Computed values

## orthorhombic Zn₃Zr₂ [Cmcm]
r2SCAN results
average QTAIM atomic volume of Zr: 16.8 Å3
average QTAIM atomic volume of Zn: 18.4 Å3

## orthorhombic AsAu₂PRb₄ [Amm2]
r2SCAN+rVV10 results
n-type DOS effective mass: 0.40 m0
300 K effective density of conduction-band states NC: 6.4e+18 per cm³
energy difference between the first and second conduction bands: 0.53 eV
hole effective mass mh*: 2.0 m0
mdh*: 1.8 m0
NV (300 K): 5.9e+19 per cm³

## monoclinic AlBaLaSe₄ [P2₁/m]
r2SCAN+rVV10 results
shortest Al–Se distance: 2.35 angstrom
shortest La–Se distance: 3.02 angstrom
shortest Ba–Se distance: 3.20 angstrom

## monoclinic ordered MgIn₀.₅Ga₁.₅ [C2/c]
r2SCAN results
ħω_p: 7.10 eV
RMS Fermi velocity: 10.1 ×10⁵ m/s
bulk resistivity × electron mean free path: 10.4 ×10⁻¹⁶ Ω m²
ωp,min: 6.79 eV
maximum plasma frequency: 7.34 eV
resistivity × MFP along the best axis: 9.87 ×10⁻¹⁶ Ω m²

## Sc2Ru5GaB2 [P4/mbm]
r2SCAN results
unsigned quadrupole coupling constant (QCC) of Ga: 14.7 MHz
highest ν_NQR(Ga): 7.36 MHz
zz component of the B electric-field-gradient tensor in its principal axis system: 0.20 ×10²¹ V/m²
EFG asymmetry (B): 0.66
unsigned quadrupole coupling constant (QCC) of B: 0.193 MHz
highest ν_NQR(B): 0.103 MHz

## monoclinic CdMoO₆P [P2₁/c]
r2SCAN+U results
energy above the convex hull: 0.0 meV/atom
crystallographic density Dx: 4.81 g/cm3

## triclinic O₈SSb₂Te [P-1]
r2SCAN results
E_f: -1.36 eV atom⁻¹

## monoclinic CaF₆Sn₂ [C2/c]
r2SCAN shifted to the HSE06 gap results
static index of refraction (electronic only): 1.78
electronic contribution to the dielectric constant: 3.18
RI at 589 nm: 1.84
birefringence in the long-wavelength limit: 0.082
double refraction for 589 nm light: 0.101
Abbe value: 21